Simulation summary

r2SCAN+rVV10 with HSE06 band edges predicts that Ba_K in K₂TeI₆ (potassium hexaiodotellurate) [P2₁/c] (Δμ from equilibrium with the host's decomposition products) (remark: further charges may be stable) has a formation energy at the VBM for charge state +1 of -0.77 eV, a formation energy at the VBM for charge state 0 of 0.63 eV and a formation energy at the VBM for charge state -1 of 3.02 eV.

r2SCAN+rVV10 predicts that Cu2TeBr8 [C2/m] has a calculated min. direct gap (incl. SOC) of 0.38 eV.

HSE06 gives the (1 0 1) surface plane of chalcopyrite copper gallium telluride (outermost layer Cu, subsurface Te, from the bulk band edges) an E_vac − E_CBM of 3.72 eV.

r2SCAN predicts that the (1 0 1) surface plane of ThAu₂Ge₂ [I4/mmm] (outermost layer Th, subsurface Au) has an electron work function of 3.06 eV.

HSE06 gives Liᵢ in NiAs-type magnesium telluride an E(0/+1) - E_VBM of 1.50 eV and an E_CBM - E(0/+1) of 0.01 eV.

DD-RSH-CAM gives Ca_Na in antifluorite sodium selenide an E(0/+1) - E_VBM of 4.21 eV and an E_CBM - E(0/+1) of 0.09 eV.

r2SCAN+rVV10 with HSE06 band edges predicts that As_S in Rb₆InP₃S₁₄ [C2/c] (Wyckoff position 8f (0.13, 0.39, 0.24)) has an unpaired electron count at charge +1 of 0.00, an unpaired electron count at charge 0 of 1 and an unpaired electron count at charge -1 of 0.00.

r2SCAN gives the (0 1 1) surface plane of BaIn₂ [Imma] (outermost layer Ba, subsurface In) an electron work function of 2.70 eV.

r2SCAN gives neutral v_V in Ca₂V₂O₇ (calcium pyrovanadate) [C2/m] (V-rich growth conditions) an E_form of 12.13 eV.

r2SCAN gives neutral V_Y in YScO₃ (yttrium scandate) [Ibca] (Wyckoff position 8d at (0.25, 0.03, 0), in the Y-rich limit) a formation energy before geometry optimization of 15.15 eV and a ΔM_net of 1 Bohr magnetons.

r2SCAN+rVV10 gives NbSe2 [R3m] an area-normalized exfoliation energy of 22.3 meV Å⁻², an E_exf per atom of 78 meV atom⁻¹, a monolayer E_vac − E_VBM of 5.60 eV and an E_vac − E_CBM (monolayer) of 5.52 eV.

HSE06 predicts that the (101̄4) surface plane of rhombohedral iron(III) fluoride (outermost layer F, subsurface FeF, from the bulk band edges) has an E_vac − E_CBM of 6.84 eV.

r2SCAN predicts that the (1 0 0) surface plane of Y₂Pd₂In [P4/mbm] (outermost layer half a plane of In, subsurface Pd) has an electron work function of 3.90 eV.

r2SCAN gives CuAu-ordered In₀.₅Ga₀.₅P [P4̄m2] an E_form of -0.42 eV/atom.

r2SCAN gives the (202̄1) surface plane of Ce₂CoSi₃ [P6/mmm] (outermost layer CoSi₃, subsurface 4 Ce) a mean tensile surface stress (τ_11 + τ_22)/2 of 0.8 N/m.

r2SCAN predicts that the (0 0 1) surface plane of K₂U₃O₈(IO₃)₄ [P1̄] (outermost layer OI (out of O₃I), subsurface 2 O (out of O₃I) and I, from the bulk band edges) has an E_vac − E_CBM of 3.40 eV.

r2SCAN with HSE06 band edges gives B on C's site in Mg2C3 [Pnnm] (site 2a at 0 0 0, in the growth that favours it most) (remark: further charges may be stable) a defect formation energy E^f for a mid-gap Fermi level of 0.41 eV.

r2SCAN predicts that the (101̄1) surface plane of Y₁₀Ga₃Sb₃ [P6̄2m] (outermost layer Y, subsurface Y and Ga and, on the other side, outermost layer YSb, subsurface YGa) has a mean E_surf of 1.15 J/m2 and a mean tensile surface stress τ (in-plane average) of 1.1 N/m.

r2SCAN gives interstitial Si diffusion in AlN (aluminum nitride) (q = 0) an energy barrier for migration within the (0 0 1) plane of 0.70 eV and an upper bound on the 3D migration barrier of 1.46 eV.

r2SCAN gives the (1 0 1) surface plane of LaRh₂Ge₂ [I4/mmm] (outermost layer Rh, subsurface Ge) an electron work function of 4.85 eV.

r2SCAN predicts that the (1 1 0) surface plane of AuSc₃O₆ [P1̄] (outermost layer O, subsurface O and O) has a mean tensile surface stress (τ_11 + τ_22)/2 of 2.2 N/m.

r2SCAN with HSE06 band edges gives gamma-lithium metaborate (remark: only lower bounds) a p-type pinning level above the valence band edge of 1.29 eV and an n-type Fermi-level limit below the conduction band edge of 3.71 eV.

r2SCAN gives the (10-11) surface of Ni31Si12 [P321] (ending in half a plane of Ni over Ni) an electron work function of 4.65 eV.

HSE06 gives the (1 0 1) surface plane of Ag₂AlBO₄ [I4̄] (outermost layer BO, subsurface O, from the bulk band edges) an E_vac − E_CBM of 5.44 eV.

HSE06 predicts that a configurationally random alloy of CuB₀.₃₇₅In₀.₆₂₅Se₂ [I4̄2d] has a calculated VBM–CBM gap of 1.23 eV.

HSE06 gives the (001) surface of CrThS3 [Pnma] (ending in 2 S over S, from the bulk band edges) an E_vac − E_CBM of 3.10 eV.

DD-RSH-CAM gives C_Sb in CdGa₄Sb₄Se [R3m] (Wyck. 3a, frac. coords. 0 0 0.75) an E(−1/0) - E_VBM of 0.03 eV and an E_CBM - E(−1/0) of 0.88 eV.

r2SCAN with HSE06 band edges predicts that F_Te in Cu₂HfTe₃ [C2/m] (4i site at (0.42, 0, 0.64)) has an E(0/+1) - E_VBM of 0.49 eV and an E_CBM - E(0/+1) of 0.06 eV.

r2SCAN gives MnFe₃Al₂ [Cmmm] a magnetic moment at the Mn site of 3.11 Bohr magnetons and a magnetic moment at the Al site of -0.12 Bohr magnetons.

r2SCAN+rVV10 with HSE06 band edges gives Ge_As in SbAs₃Se₆ [P2₁/m] (on the 2e position, fractional coordinates 0.91, 0.25, 0.15) an unpaired electron count at charge 0 of 1 and an unpaired electron count at charge -1 of 0.00.

r2SCAN+rVV10 with HSE06 band edges predicts that V_Sn in Sr₃SnAs₄ [Pnma] (in the growth regime where the defect forms most readily) (remark: further charges may be stable) has a defect formation energy E^f for a mid-gap Fermi level of 0.44 eV.

HSE06 predicts that Mg on Zn's site next to a vacancy of In in InGaZnO4 [P2/m] (an ordered alloy) (remark: the host may rearrange around Mg_Zn–v_In(0); Mg_Zn–v_In can rearrange into a lower defect) has a magnetic moment (q = 0) of 1 Bohr magnetons.